PBEsol on HSE06 geometries predicts that boron incorporated on the silicon sublattice neighboring nitrogen incorporated on the oxygen sublattice in alpha-quartz silicon(IV) oxide in P3_221, trigonal (charge +1, spin 1/2, about C1 symmetry, nucleus: Si with 3 O at 1.59 to 1.60 Å and 1 N at 1.89 Å, 1.89 Å from the atom with the most spin) has a Voronoi atomic spin population ρ of 0.004 electrons.

DFT-HSE06 predicts that a carbon-site vacancy in 4H-carborundum (4H polytype, charge -1, spin 1/2, on the quasi-cubic site of C, about Cs symmetry, nucleus: Si with 4 C at 1.88 to 1.90 Å, 3.11 Å from the atom with the most spin, mean of 2 alike) has a Voronoi atomic spin population ρ of 0.018 electrons, a PAW-sphere s spin population of the atom of 0.003 electrons, a PAW-sphere p spin population of the atom of 0.006 electrons and a d-projected spin magnetization within the atom's PAW sphere of 0.003 electrons.

DFT-HSE06 predicts that interstitial Co in monoclinic HfO2 in P21/c (charge 0, spin 1/2, about C1 symmetry, nucleus: Co with 4 O at 1.92 to 2.16 Å and 5 Hf at 2.60 to 2.75 Å, part of the defect and with the most spin) has a Voronoi atomic spin population ρ of 1.441 electrons, a PAW-sphere s spin population of the atom of -0.013 electrons, a PAW-sphere p spin population of the atom of -0.024 electrons and a d-projected spin magnetization within the atom's PAW sphere of 1.501 electrons.

DD-PBE0 on HSE06 geometries gives a substitutional germanium impurity neighboring the carbon interstitial in diamond cubic elemental silicon in Fd-3m, cubic (charge -1, spin 1/2, about Cs symmetry, nucleus: Si with 4 Si at 2.32 to 2.36 Å, 3.69 Å from the atom with the most spin, mean of 2 alike) a Voronoi atomic spin population ρ of 0.026 electrons.

DD-PBE0 on HSE06 geometries predicts that C on Si's site next to interstitial H in β-Si3N4 in P63/m (charge 0, spin 1/2, about Cs symmetry, nucleus: Si with 4 N at 1.72 to 1.77 Å, 2.79 Å from the atom with the most spin, mean of 2 alike) (remark: this charge is never the stable one) has a Voronoi atomic spin population ρ of 0.012 electrons.

PBEsol on HSE06 geometries predicts that interstitial Fe in zinc-blende SiGe in F-43m (an ordered alloy, charge +1, spin 3/2, about C3v symmetry, nucleus: Fe with 4 Si at 2.45 to 2.50 Å and 6 Ge at 2.77 to 2.85 Å, part of the defect and with the most spin) has a Voronoi atomic spin population ρ of 2.160 electrons.

DFT-HSE06 gives an indium-site vacancy in zincblende indium monophosphide (charge -1, spin 1, about C2v symmetry, nucleus: P with 3 In at 2.56 Å, with the most spin, mean of 2 alike) (remark: a lower, rearranged state exists; the ground state is unsure) a Voronoi atomic spin population ρ of 0.747 electrons, a PAW-sphere s spin population of the atom of 0.021 electrons, a PAW-sphere p spin population of the atom of 0.370 electrons and a d-projected spin magnetization within the atom's PAW sphere of -0.001 electrons.